DFT results

Compound, Symmetry, Case, Functional, Result, experiment
Ba1 Cu1 O6 Si2, I4/m, -, r2SCAN, theoretical energy gap 1.95 eV, -
B3 La2 Na3 O9, Amm2, -, r2SCAN, mass per unit volume 4.09 g/cc; energy relative to competing phases -2 meV per atom; cohesive energy (E_coh) 6.11 eV atom⁻¹, -
Cs1 Na1 O8 Re2, P-3m1, -, DD-r²SCANH with spin-orbit coupling, theoretical energy gap 8.67 eV, -
beta-NiZn, Pm-3m, spin-unpolarized, r2SCAN, mass per unit volume 8.91 g/cc; cohesive energy (E_coh) 3.30 eV atom⁻¹; DOS at the Fermi level 0.64 per eV per atom, -
Ca1 Co3 Fe2, P6/mmm, -, PBE, site magnetic moment (max.) 2.62 μB; magnetisation μ_0M 1.30 T; magnitude of the spin polarisation of the Fermi-level density of states 58 %; energy of the lowest non-ferromagnetic order relative to the ferromagnetic state 94 meV per magnetic atom, -
Ga1 Mn2 Nb1 Ti1, I4mm, -, r2SCAN, bulk modulus 143 GPa, -
Ag1 Cl6 K2 Mn1, P21/c, -, PBE, site magnetic moment (max.) 3.54 μB; magnetisation μ_0M 0.17 T; energy of the lowest non-ferromagnetic order relative to the ferromagnetic state 6 meV per magnetic atom, -
O6 Ra3 Sn1, Pmmm, -, HSE06, theoretical energy gap 2.43 eV, -
Co1 Ni1 O4 Si1, Imma, -, r²SCAN+U, mass per unit volume 5.23 g/cc; energy relative to competing phases 15 meV per atom, -
Ga1 In1 Se2, R3m, -, r²SCAN+rVV10, E_f -0.64 eV atom⁻¹, -
CaNi2Sn, R-3m, -, r2SCAN, volume 17.5 Å^3/atom, -
B1 LuN, -, -, r²SCAN+rVV10, magnetic moment 0.00 μ_B/atom, -
Cs4NiO2Br3, P-1, -, r²SCAN+U, E_f -1.66 eV atom⁻¹, -
Br2 Cl1 Cs1 Sr1, Cmcm, -, r²SCAN+rVV10, mass per unit volume 3.76 g/cc; energy relative to competing phases 25 meV per atom; cohesive energy (E_coh) 3.83 eV atom⁻¹, -
As2 F7 La3 Mn2, P4mm, -, r²SCAN+U, mass per unit volume 4.76 g/cc, -
In1 Pa2 Pt2, P4/mbm, -, r2SCAN, E_f -0.96 eV atom⁻¹, -
As2 Ba1 Pd1 Rh1, I-4m2, -, r2SCAN, mass per unit volume 7.42 g/cc; energy relative to competing phases 61 meV per atom; cohesive energy (E_coh) 4.30 eV atom⁻¹; DOS at the Fermi level 0.75 per eV per atom, -
Li1 O4 Re1, Fdd2, -, r²SCAN+U, magnetic moment 0.00 μ_B/atom, -
Ag1 F3 Mn1, R3m, -, r²SCAN+U, magnetic moment 0.00 μ_B/atom, -
B4 Ir3 Os1 Tm2, C2, -, PBE, mass per unit volume 13.08 g/cc; energy relative to competing phases 11 meV per atom; DOS at the Fermi level 0.41 per eV per atom, -
Ag1 As1 Se2, P21/c, -, HSE06, theoretical energy gap 1.93 eV, "Ag1 As1 Se2 (rocksalt (B1), Fm-3m): band gap 0.9 eV"
Rh1 Sn1 Ta6, Pm-3, -, PBE, E_f -0.12 eV atom⁻¹, -
Pd3Tl, Pm-3m, -, r2SCAN, bulk modulus 148 GPa, -
As1 Cr1 Ge1 O8 V1, Imm2, -, r2SCAN, magnetic moment 0.00 μ_B/atom, -
Cd4 Hg1 O5, Cm, -, r2SCAN, E_f -1.08 eV atom⁻¹, -
As2 K1 Li1 Mg1, I-4m2, -, HSE06, theoretical direct band gap 0.46 eV, -
O3 Pb1 Re1, Pm-3m, -, r2SCAN, magnetic moment 0.00 μ_B/atom, -
Cu1 Hf1 Li2 O4, Imm2, -, r2SCAN, site magnetic moment (max.) 0.53 μB; magnetisation μ_0M 0.00 T; energy of the lowest non-ferromagnetic order relative to the ferromagnetic state -84 meV per magnetic atom, -
Cs2 Ni1 O2, I4/mmm, -, r2SCAN, mass per unit volume 4.50 g/cc; energy relative to competing phases -52 meV per atom; cohesive energy (E_coh) 3.64 eV atom⁻¹, -
In2 S4 Zn1, P21/m, -, r²SCAN+rVV10, magnetic moment 0.00 μ_B/atom, -
Cs1 F6 Ga1 Hg2, I-4, -, HSE06, magnetic moment 0.00 μ_B/atom, -
Au1 Br4 Co1 Se2, Cc, -, r²SCAN+rVV10, magnetic moment 0.00 μ_B/atom, -